We ran r²SCAN on the N_O defect in amorphous Ga2O3 (charge +1, as N bonded to an O, with O bonded to Ga at 1.96 Å, and N bonded to Ga at 1.88 Å, Ga at 1.90 Å, Ga at 1.97 Å) (remark: a learned potential made the glass) and found that its O–N distance is 1.481 Å, its wavenumber of the highest harmonic normal mode of the defect in a frozen host is 887 cm^-1, its QTAIM charge of that O atom is -0.84 e and its QTAIM charge of that N atom is -0.99 e.
We ran r²SCAN on one N atom replacing one O atom in amorphous In-Zn oxide (In:Zn atomic ratio 1:3) (charge +1, as N bonded to an O, with O bonded to Zn at 1.99 Å, In at 2.21 Å, In at 2.27 Å, and N bonded to Zn at 2.01 Å, In at 2.20 Å, In at 2.23 Å) (remark: a learned potential made the glass) and found that its O–N distance is 1.525 Å, its wavenumber of the highest harmonic normal mode of the defect in a frozen host is 757 cm^-1, its QTAIM charge of that O atom is -0.92 e and its QTAIM charge of that N atom is -0.83 e.
When one N atom replacing one O atom in amorphous In-Zn oxide (In:Zn atomic ratio 1:5) (charge +1, as N bonded to an O, with O bonded to Zn at 2.05 Å, Zn at 2.22 Å, In at 2.23 Å, and N bonded to Zn at 2.00 Å, In at 2.19 Å, In at 2.22 Å) is calculated with r²SCAN (remark: a learned potential made the glass), the O–N distance is 1.539 Å, the wavenumber of the highest harmonic normal mode of the defect in a frozen host is 747 cm^-1, the QTAIM charge of that O atom is -0.92 e and the QTAIM charge of that N atom is -0.87 e.
When one N atom replacing one O atom in amorphous Ga-Zn oxide (Ga:Zn atomic ratio 5:1) (charge +1, as N bonded to an O, with O bonded to Zn at 1.93 Å, Zn at 2.21 Å, and N bonded to Ga at 1.92 Å, Ga at 1.95 Å, Ga at 2.06 Å) is calculated with r²SCAN (remark: a learned potential made the glass), the O–N distance is 1.481 Å, the wavenumber of the highest harmonic normal mode of the defect in a frozen host is 866 cm^-1, the QTAIM charge of that O atom is -0.85 e and the QTAIM charge of that N atom is -0.93 e.
We ran r²SCAN on one N atom replacing one O atom in amorphous Ga-Zn oxide (Ga:Zn atomic ratio 1:5) (charge +1, as N bonded to an O, with O bonded to Ga at 1.86 Å, Zn at 2.03 Å, and N bonded to Zn at 1.94 Å, Zn at 1.94 Å, Zn at 1.99 Å) (remark: a learned potential made the glass) and found that its O–N distance is 1.551 Å, its wavenumber of the highest harmonic normal mode of the defect in a frozen host is 730 cm^-1, its QTAIM charge of that O atom is -0.92 e and its QTAIM charge of that N atom is -0.86 e.
We ran r²SCAN on the N_O defect in amorphous InGaZnO4 (charge +1, as N bonded to an O, with O bonded to Zn at 1.99 Å, In at 2.04 Å, and N bonded to Ga at 1.91 Å, Zn at 2.12 Å, In at 2.23 Å) (remark: a learned potential made the glass) and found that its O–N distance is 1.509 Å, its wavenumber of the highest harmonic normal mode of the defect in a frozen host is 817 cm^-1, its QTAIM charge of that O atom is -0.86 e and its QTAIM charge of that N atom is -0.91 e.
When N on O's site in amorphous In-Ga-Zn oxide (In:Ga:Zn = 4:1:1) (charge +1, as N bonded to an O, with O bonded to Zn at 1.96 Å, In at 2.13 Å, and N bonded to Zn at 1.97 Å, In at 2.14 Å, In at 2.23 Å) is calculated with r²SCAN (remark: a learned potential made the glass), the O–N distance is 1.520 Å, the wavenumber of the highest harmonic normal mode of the defect in a frozen host is 778 cm^-1, the QTAIM charge of that O atom is -0.89 e and the QTAIM charge of that N atom is -0.87 e.
When one N atom replacing one O atom in amorphous Ga-Zn oxide (Ga:Zn atomic ratio 2:1) (charge +1, as N bonded to an O, with O bonded to Ga at 1.95 Å, Zn at 1.97 Å, and N bonded to Ga at 1.93 Å, Zn at 2.02 Å, Ga at 2.05 Å) is calculated with r²SCAN (remark: a learned potential made the glass), the O–N distance is 1.508 Å, the wavenumber of the highest harmonic normal mode of the defect in a frozen host is 806 cm^-1, the QTAIM charge of that O atom is -0.90 e and the QTAIM charge of that N atom is -0.88 e.
When one N atom replacing one O atom in amorphous In-Zn oxide (In:Zn atomic ratio 1:2) (charge +1, as N bonded to an O, with O bonded to Zn at 1.94 Å, Zn at 2.29 Å, In at 2.31 Å, and N bonded to Zn at 2.02 Å, Zn at 2.05 Å, Zn at 2.07 Å, Zn at 2.09 Å, Zn at 2.45 Å) is calculated with r²SCAN (remark: a learned potential made the glass), the O–N distance is 1.576 Å, the wavenumber of the highest harmonic normal mode of the defect in a frozen host is 719 cm^-1, the QTAIM charge of that O atom is -0.90 e and the QTAIM charge of that N atom is -0.97 e.
We ran r²SCAN on N occupying the oxygen site in amorphous 10:1:1 In-Ga-Zn oxide (charge +1, as N bonded to an O, with O bonded to In at 2.08 Å, In at 2.59 Å, and N bonded to In at 2.09 Å, In at 2.11 Å, In at 2.28 Å) (remark: a learned potential made the glass) and found that its O–N distance is 1.459 Å, its wavenumber of the highest harmonic normal mode of the defect in a frozen host is 849 cm^-1, its QTAIM charge of that O atom is -0.85 e and its QTAIM charge of that N atom is -0.80 e.
When N occupying the oxygen site in amorphous 4:2:3 In-Ga-Zn oxide (charge +1, as N bonded to an O, with O bonded to Zn at 2.11 Å, In at 2.13 Å, and N bonded to Zn at 2.04 Å, In at 2.12 Å, In at 2.26 Å) is calculated with r²SCAN (remark: a learned potential made the glass), the O–N distance is 1.556 Å, the wavenumber of the highest harmonic normal mode of the defect in a frozen host is 700 cm^-1, the QTAIM charge of that O atom is -0.89 e and the QTAIM charge of that N atom is -0.85 e.
We ran r²SCAN on N on O's site in amorphous In-Ga oxide (In:Ga = 2:1) (charge +1, as N bonded to an O, with O bonded to In at 2.16 Å, In at 2.26 Å, In at 2.27 Å, and N bonded to Ga at 1.92 Å, In at 2.13 Å, In at 2.22 Å) (remark: a learned potential made the glass) and found that its O–N distance is 1.584 Å, its wavenumber of the highest harmonic normal mode of the defect in a frozen host is 735 cm^-1, its QTAIM charge of that O atom is -0.91 e and its QTAIM charge of that N atom is -0.94 e.
We ran r²SCAN on N on O's site in amorphous In-Ga-Zn oxide (In:Ga:Zn = 3:1:2) (charge +1, as N bonded to an O, with O bonded to Zn at 1.93 Å, and N bonded to In at 2.09 Å, In at 2.15 Å, In at 2.29 Å) (remark: a learned potential made the glass) and found that its O–N distance is 1.470 Å, its wavenumber of the highest harmonic normal mode of the defect in a frozen host is 817 cm^-1, its QTAIM charge of that O atom is -0.79 e and its QTAIM charge of that N atom is -0.84 e.
When one N atom replacing one O atom in amorphous In-Ga oxide (In:Ga atomic ratio 1:1) (charge +1, as N bonded to an O, with O bonded to Ga at 1.99 Å, and N bonded to Ga at 1.91 Å, Ga at 1.92 Å, In at 2.28 Å) is calculated with r²SCAN (remark: a learned potential made the glass), the O–N distance is 1.481 Å, the wavenumber of the highest harmonic normal mode of the defect in a frozen host is 837 cm^-1, the QTAIM charge of that O atom is -0.84 e and the QTAIM charge of that N atom is -0.94 e.
We ran r²SCAN on one N atom replacing one O atom in amorphous In-Zn oxide (In:Zn atomic ratio 1:1) (charge +1, as N bonded to an O, with O bonded to In at 2.17 Å, In at 2.23 Å, In at 2.25 Å, and N bonded to Zn at 1.91 Å, Zn at 1.99 Å, Zn at 2.05 Å) (remark: a learned potential made the glass) and found that its O–N distance is 1.571 Å, its wavenumber of the highest harmonic normal mode of the defect in a frozen host is 680 cm^-1, its QTAIM charge of that O atom is -0.93 e and its QTAIM charge of that N atom is -0.89 e.
We ran r²SCAN on N occupying the oxygen site in amorphous 1:2:1 In-Ga-Zn oxide (charge +1, as N bonded to an O, with O bonded to Ga at 1.88 Å, Zn at 2.28 Å, and N bonded to Zn at 1.93 Å, Ga at 1.93 Å, Ga at 1.95 Å) (remark: a learned potential made the glass) and found that its O–N distance is 1.505 Å, its wavenumber of the highest harmonic normal mode of the defect in a frozen host is 828 cm^-1, its QTAIM charge of that O atom is -0.90 e and its QTAIM charge of that N atom is -0.92 e.
When N occupying the oxygen site in amorphous 2:1:1 In-Ga-Zn oxide (charge +1, as N bonded to an O, with O bonded to Ga at 1.93 Å, In at 2.50 Å, In at 2.51 Å, and N bonded to Ga at 1.96 Å, In at 2.11 Å, In at 2.13 Å) is calculated with r²SCAN (remark: a learned potential made the glass; the holes would rather be in the valence band), the O–N distance is 1.537 Å, the wavenumber of the highest harmonic normal mode of the defect in a frozen host is 752 cm^-1, the QTAIM charge of that O atom is -0.92 e and the QTAIM charge of that N atom is -0.87 e.
When N occupying the oxygen site in amorphous 5:1:3 In-Ga-Zn oxide (charge +1, as N bonded to an O, with O bonded to In at 2.20 Å, In at 2.21 Å, and N bonded to Zn at 2.01 Å, In at 2.15 Å, In at 2.22 Å) is calculated with r²SCAN (remark: a learned potential made the glass), the O–N distance is 1.507 Å, the wavenumber of the highest harmonic normal mode of the defect in a frozen host is 771 cm^-1, the QTAIM charge of that O atom is -0.90 e and the QTAIM charge of that N atom is -0.84 e.